First-principles data

Al on Hf's site next to N on O's site in monoclinic HfO2 [P21/c] (charge +2, on the O site with 3 Hf at 2.04 to 2.14 Å, atom: Hf with 6 O at 2.03 to 2.22 Å and 1 N at 2.43 Å, 2.2 Å from the defect) was studied in r²SCAN ΔSCF (remark: such values missed their lab check, which had only other elements; the frozen core may make Hf's shifts 10 to 20% too large), where its core-level Hf 4f binding-energy shift (relative to the perfect crystal) equals 0.44 eV, its initial-state part of the Hf 4f shift (relative to the perfect crystal) equals 0.50 eV and its final-state (screening) part of the Hf 4f shift (relative to the perfect crystal) equals -0.06 eV. Within r2SCAN meta-GGA, a Zn atom (bonded to 4 O at 1.91 to 2.07 Å) in amorphous InGaZnO4 (cooled at 270 K/ps) (defect-free, quenched sample 6) (remark: such values missed their lab check; a learned potential made the glass) is found to have a quadrupole coupling C_Q of ⁶⁷Zn of -14.8 MHz and a field-gradient asymmetry η of 0.78. NO on clean Ir(111) (coverage 0.98 × 10¹⁴ cm⁻², molecular state) was studied in vdW-DF2 (remark: the same calculation in r2SCAN+rVV10 missed its lab check), where its adsorption energy (negative if bound) equals -1.51 eV. Within r2SCAN meta-GGA, an O atom (bonded to 4 In; to 3 In without the defect; 3.33 Å from the defect) at an O vacancy (charge 0; the missing O was bonded to 3 In; nearest metals In at 1.8 Å, In at 1.8 Å, In at 2.5 Å, In at 3.4 Å and In at 3.7 Å) in amorphous In2O3 (remark: such values missed their lab check; a learned potential made the glass) is found to have a quadrupole coupling C_Q of ¹⁷O of 3.62 MHz and a field-gradient asymmetry η of 0.65. Within r²SCAN+rVV10, the reaction Te (adatom) + Ge (top layer) → Te (top layer) + Ge (adatom) (incorporation of an adatom) on clean Si(001)-2×1, with its top layer of Ge (in-plane supercell area of 2.36 nm²) (remark: includes a rearrangement of the surface) is found to have a change in the cell's outward dipole (with Te in the top layer, and the Ge atom that it displaced as an adatom nearby, from the slab with Te as an adatom) of 0.06 e Å. Within rev-vdW-DF2, one W atom in Mo(100) (substitutional site, top surface layer) (remark: this method missed its lab check on pure metals; a whole plane shifted sideways, so it may depend on the slab's size) is found to have a substitution energy (W taken from solid W, Mo returned to solid Mo) of 0.37 eV and a segregation energy (from the like site 4.6 Å deep, negative if this site is favored) of 0.36 eV. a rutile-based superlattice of TiO2 and HfO2 layered parallel to the (001) plane (sublayers of 5 and 1 cation planes, stress-free C2/m structure, axes as in undistorted rutile, ordered a ≤ b) was studied in DFT (PBEsol) (remark: the same calculation in PBEsol on the r2SCAN+rVV10 structure missed its lab check; the rutile cell can't hold a distortion that may lower it), where its optical permittivity along a equals 6.60, its optical permittivity along b equals 6.60 and its optical permittivity along c equals 7.83. gaseous [GaH2(NEtMe)]2 was studied in PBE0-D3(BJ), where its dipole moment equals 0.40 D, its HOMO energy equals -7.08 eV, its calculated HOMO-LUMO gap equals 6.88 eV, its zero-point energy equals 662.6 kJ/mol, its standard entropy at 298 K equals 509 J/(mol K) and its harmonic wavenumber of the strongest infrared band equals 697 cm-1. Within r²SCAN + Boltzmann transport with a constant mean free path, Mo2Ni6P3 [Pmmn, No. 59] (r²SCAN geometry, a < c < b setting) (remark: not checked against measurements) is found to have a transverse orbital magnetoresistance Δρ/ρ (averaged over three axes, with field times mean free path at 100 T nm) of 2.7 %, a transverse orbital magnetoresistance Δρ/ρ (averaged over three axes, with field times mean free path at 1000 T nm) of 57 %, a longitudinal orbital magnetoresistance Δρ/ρ (averaged over three axes, with field times mean free path at 100 T nm) of 1.2 % and a longitudinal orbital magnetoresistance Δρ/ρ (averaged over three axes, with field times mean free path at 1000 T nm) of 21 %. A vacancy on the gallium sublattice (V_Ga) in zincblende GaAs [F-43m, No. 216] (charge 0, spin 3/2, about C3v symmetry, nucleus: As with 3 Ga at 2.46 Å, with the most spin) was studied in r²SCAN on HSE06 geometries (remark: the isotropic part lacks core polarization; in a test radical the isotropic part was over 25% off the all-electron value), where its isotropic ⁷⁵As hyperfine coupling a equals 109 MHz and its axial ⁷⁵As hyperfine coupling b (A∥ = a + 2b) equals 58.4 MHz. CaF2-type NiSi2 was studied in RPBE (remark: not checked against measurements), where its squared Drude plasma energy equals 31.7 eV². Within rev-vdW-DF2, the intralayer Se interstitial in freestanding monolayer 2H-WSe2 under 4% biaxial tensile strain (remark: the same atoms are lower as another defect; such values missed their lab check) is found to have a transition level above valence band (+1/0) of 0.54 eV, a transition level below conduction band (+1/0) of 0.55 eV and a transition level relative to the vacuum level (+1/0) of -4.88 eV. a Si dangling bond (backed by two N and one O) with P in place of the Si near the interface of SiO2 on Si3N4 (distance from interface 2 into the amorphous Si3N4: 0.7 Å) was studied in r2SCAN meta-GGA (remark: one site in one model; the glass itself may hold the carrier; the same calculation in HSE06 missed its lab check), where its transition level above valence band of amorphous Si3N4 (-1/-2) equals 3.07 eV. Within rev-vdW-DF2, Ta(N(CH3)2)3 adsorbed on N-terminated ε-TaN(10-11) (remark: this method missed its lab check) is found to have a formation energy (against Ta(s), CH4(g), NH3(g) and H2(g)) of 1.69 eV. Within PBEsol ΔSCF on r²SCAN+rVV10 geometries, an S atom (bonded to 3 Rh of the surface) of reacted H2S (split into S (on Rh) and 2 × H (on Rh)) on pristine Rh(111) (adsorbate coverage of 1.01 per nm²) (remark: other products may be lower) is found to have a core-level S 2p3/2 binding energy (from the Fermi level, calibrated to one measured line) of 161.85 eV. Within binary-encounter-Bethe (BEB) theory on Hartree-Fock orbitals with an ωB97M-V threshold, gaseous Se(CF3)Cl (name: chloro(trifluoromethyl)selenium) (remark: not checked against measurements) is found to have an electron-impact ionization rate coefficient (Maxwellian electrons, kT = 2 eV) of 2e-16 m³/s, an electron-impact ionization rate coefficient (Maxwellian electrons, kT = 3 eV) of 1.6e-15 m³/s, an electron-impact ionization rate coefficient (Maxwellian electrons, kT = 5 eV) of 1.1e-14 m³/s and an electron-impact ionization rate coefficient (Maxwellian electrons, kT = 10 eV) of 6.1e-14 m³/s. a zero-bias MIM junction of FE HfO2(001) (Pca2_1) with Ti(0001) on both sides (8-cation-layer monodomain film, sharp interfaces, hcp Ti electrodes strained to the film lattice, P referenced to cubic fluorite) was studied in LDA on r²SCAN+rVV10 geometries (remark: the same calculation in HSE06 missed its lab check), where its electron barrier (interface that the polarization points away from) equals 0.89 eV, its electron barrier (interface that the polarization points toward) equals 0.68 eV, its hole barrier (interface that the polarization points away from) equals 3.39 eV and its hole barrier (interface that the polarization points toward) equals 3.61 eV. the reaction Al(CH3CH(CH2)CH3)(CH2CHCH2)* → Al(CH3CH(CH2)CH3)* + CH2CHCH2* on Al/Co-terminated CoAl(110) was studied in RPBE//rev-vdW-DF2 (remark: this method puts whole depositions too far uphill), where its reaction energy (each species adsorbed separately) equals -0.30 eV. Within r2SCAN meta-GGA, an N dangling bond (backed by two Si and one Ga) near the interface of Si3N4 on the polar faces of GaN (1.3 Å into the amorphous Si3N4 from interface 1, the Ga face, (0001), of GaN against Si3N4, total charge 0, reaction: N-H + H′2 → N-H′ + HH′) (remark: one path at one site in one model; an end point may not be fully relaxed; the path dips below its end; not checked against measurements) is found to have an energy of the final state relative to the neutral passivated site alone and H2 in the gas of 1.20 eV. Within HSE06-D3(BJ)//r²SCAN+rVV10, the reaction Ru(chd)(CO)3 → Ru(chd)(CO)2* + CO (Ru(chd)(CO)3 = tricarbonyl(1,3-cyclohexadiene)ruthenium) at a full inhibitor layer of butanal (bound by butanal → C4H8O*; 0.9 per nm²) on non-crystalline Si3N4 with 4.3 surface NH2 and 4.3 surface NH per square nanometer (A = 1.16 nm² per cell) (remark: not checked against measurements; its edge-sharing tetrahedra may be unusually reactive; one patch of a glass that a learned potential made; the slab has a lower form) is found to have a reaction energy (from the separated reactants to the adsorbed products) of 0.05 eV and a reaction energy (from the separated reactants to the separated products) of 0.30 eV. Within r²SCAN+rVV10, TiO2 with a rutile-type crystal structure ((100) film at -1% biaxial strain, space group Pnnm) (remark: not checked against measurements) is found to have a share of O in the valence band edge of 0.96 and a share of Ti in the conduction band edge of 0.96. One impact of a neutral 15 eV Ar atom on bare Cu(111) surface (arriving at 90° to the surface plane, directed at a point 0.1 Å from the highest copper atom, line of approach 0.10 Å from top Cu and 1.36 Å from Cu 2.1 Å down from the top, target at 0 K, depths beneath the host's outermost atom, negative toward the vacuum) was studied in r²SCAN molecular dynamics (remark: one trajectory, not a mean), where its distance from the projectile to its nearest atom (at 1.3 fs) equals 3.99 Å, its distance from the projectile to its nearest atom (at 8.9 fs) equals 3.34 Å, its distance from the projectile to its nearest atom (at 16.6 fs) equals 2.69 Å, its distance from the projectile to its nearest atom (at 24.4 fs) equals 2.05 Å, its distance from the projectile to its nearest atom (at 35.1 fs) equals 1.50 Å and its distance from the projectile to its nearest atom (at 60.2 fs) equals 3.02 Å. the surface reaction CCO_ads → CO_ads + C_ads over Ru(10-15) was studied in harmonic transition-state theory on r²SCAN+rVV10//rev-vdW-DF2 (remark: the same calculation in rev-vdW-DF2 missed its lab check on barriers), where its log10 of the forward rate constant in s⁻¹ (200 °C) equals 7.4, its log10 of the forward rate constant in s⁻¹ (300 °C) equals 8.6, its log10 of the forward rate constant in s⁻¹ (400 °C) equals 9.4 and its log10 of the backward rate constant in s⁻¹ (300 °C, per site at unit coverages) equals 3.3. CFBr2I⁺ → CFBr2⁺ + I (gas phase) was studied in ωB97M-V//ωB97X-D3(BJ) (remark: not checked against measurements), where its dissociation energy at 0 K equals 0.07 eV. Bis(cyclopentadienyl)dihydridomolybdenum adsorbed on a full inhibitor layer of (dimethylamino)trimethylsilane (bound by SiMe3(NMe2) + H* → SiC3H9* + C2H7N; 2.7 per nm²) on OH-terminated amorphous Al2O3 (7.2 OH nm⁻²) (1.11 nm² supercell, gas pressure 10 Pa) was studied in transition-state theory on r²SCAN+rVV10 (remark: not checked against measurements; one patch of a glass that a learned potential made; the slab has a lower form; with estimated vibrations), where its log10 of the equilibrium fractional coverage by the intact molecule, ignoring reactions (250 °C) equals -7.8. polar orthorhombic (Pca21) Hf0.5Zr0.5O2 with Y on 6.25% of the cation sites, Ti on 3.12% of the cation sites and compensating vacancies on 1.56% of the O sites (stress-free, one quasi-random Zr15Hf14Y2TiO63 cell, uniform polarization reversal with the polar and spacer layers swapping roles) was studied in DFT-LDA (remark: the same calculation in r2SCAN+rVV10 missed its lab check; real films switch at far lower fields), where its intrinsic coercive field from the path's steepest slope (forward) equals 8.1 MV/cm and its intrinsic coercive field from the path's steepest slope (backward) equals 7.3 MV/cm. Within DD-RSH-CAM, a molybdenum-for-arsenic substitution (Mo_As) in As2Se3 [C2/m, No. 12] (4i site, CN = 6 (Se), mean d = 2.68 Å) (remark: this method missed its lab check on levels) is found to have a zero phonon line (electron capture at charge +1) of 0.77 eV, a relaxation energy (electron capture at charge +1) of 0.14 eV, an emission peak if radiative (electron capture at charge +1) of 0.64 eV and an emission width at 300 K (electron capture at charge +1) of 0.20 eV. a two-atom system of uncharged Cu and Nb in free space (lowest-energy state found, μ > 0 for Nb(δ+) polarity) was studied in scalar-relativistic r²SCAN, where its dipole moment (1.3 Å apart) equals 4.47 D, its dipole moment (1.4 Å apart) equals 4.19 D, its dipole moment (1.5 Å apart) equals 3.89 D, its dipole moment (1.6 Å apart) equals 3.58 D, its dipole moment (1.8 Å apart) equals 1.77 D and its dipole moment (2 Å apart) equals 1.48 D. Within DFT-LDA, GaN with 8.33% cation-site Y doping in the layered-hexagonal (h-BN-type) phase, layers held planar (lattice-matched in plane to wurtzite (0001), biaxially strained by +1%, one SQS supercell (Ga44Y4N48)) (remark: not checked against measurements) is found to have a lattice constant a of 3.238 Å and a lattice constant c of 4.931 Å. Within r²SCAN+rVV10, the etch step (*O)2SiF2 + HBr(g) → (*O)SiBrF2 + *OH (HBr breaking the Si-O back bond) on SiO2(0001) (α-quartz, 9.7 geminal SiOH/nm²) (simulation cell of 1.44 nm²) is found to have a change in the cell's outward dipole (with the products adsorbed, from the surface before the step) of -0.09 e Å. Within ωB97X-D3(BJ), gaseous Co(CO)(NO)(CNMe)⁻ (doublet, anion of: carbonyl(methyl isocyanide)(nitrosyl)cobalt) is found to have a zero-point energy of 1.673 eV. thermal ALD of Ni2Si on Ni-terminated δ-Ni2Si(100) (axes b < a < c) from Ni(tmeda)Cl2, then SiCl4, then H2 (doses: 10 Pa for 2 s then 100 Pa for 10 s then 100 Pa for 10 s, with 5 s purges, tmeda: tetramethylethylenediamine) was studied in a mean-field microkinetic model on optB88-vdW//rev-vdW-DF2 (worse than guessing on published processes) (remark: this model missed its lab check; growth from the precursor alone may be false; the model has no sink for the precursor's carbon, so any that stays limits growth; no growth of Ni2Si; that may be false, as this functional puts deposition too far uphill), where its net Ni growth per cycle (100 °C) equals 0.12 atoms/nm² and its net Si growth per cycle (100 °C) equals 0.046 atoms/nm².